| Compound | Symmetry | Functional | Magnetic moment [μB per atom] |
|---|---|---|---|
| Yb₂Co₂SiC | No. 71 | DFT (r2SCAN) | 0.0 |
| Ag2TcCl4F2 | C2/m | r2SCAN+rVV10 | 0.0 |
| C10H8CaCuO11 | C2/c | r2SCAN+rVV10 | 0.0 |
| La-Ru-Al compound La₂RuAl | No. 8 | DFT (r2SCAN) | 0.1 |
| C₄H₁₂Cl₂CuN₂₀ | No. 104 | r2SCAN+rVV10 | 0.0 |
| Li2BaPaF8 | I-4 | DFT (r2SCAN) | 0.1 |
| La-Sc-Sn compound La₃ScSn₂ | No. 71 | DFT (r2SCAN) | 0.4 |
| ZnPdF₄ (zinc palladium fluoride) | No. 15 | DFT (r2SCAN) | 0.0 |
| La₂CoN₃ (lanthanum cobalt nitride) | No. 71 | DFT (r2SCAN) | 0.4 |
| Ba₂BiCuO₆ (barium bismuth copper oxide) | No. 139 | DFT (r2SCAN) | 0.0 |
| Pu₂Al₃Ge (plutonium aluminum germanide) | No. 166 | DFT (r2SCAN) | 0.0 |
| MgMnB₄ (magnesium manganese boride) | No. 65 | DFT (r2SCAN) | 0.0 |